Calculated properties

[ωB97M-V//r2SCAN+rVV10] CF2 adsorbed on Si(100)-(2×1), with one OH and one H on each dimer, and every OH on the same side of the row, coverage 0.85 per nm², intact (remark: not checked against measurements; at best metastable, as a reacted form is lower in r2SCAN+rVV10): energy of adsorption, negative when adsorption is favorable = -0.37 eV